DFT results

We ran r²SCAN molecular dynamics on one impact of a neutral 25 eV Ar atom on Si(111)-H (one H per top Si atom) with Cl substituted for H at 7.8 nm⁻² (incident along the normal, on a line that passes 1.72 Å from Cl 2.1 Å above the top and 1.72 Å from Si at the top, slab at 0 K) (remark: not checked against measurements; one trajectory, not a mean) and found that its relaxed depth of the retained Ar under the host's uppermost atom, negative when above is 1.5 angstrom, its distance from the Ar that stays to the nearest Si atom (after relaxing) is 2.53 Å and its number of lost slab bonds between the atoms that remain, after relaxing is 0.00.